First-principles data

| formula | symmetry | case | method | average Li insertion potential [V] | Li insertion capacity [mAh/g] |
|---|---|---|---|---|---|
| V$_2$CrAl$_3$O$_{12}$ | C2/m, #12 | element: Li | DFT-r2SCAN | 3.13 | 62 |
| MoP2O8 | C2 | element: Li | r2SCAN+U | 2.86 | 92 |
| alpha-V2O5 | Pmmn | element: Li | r2SCAN+U | 3.28 | 142 |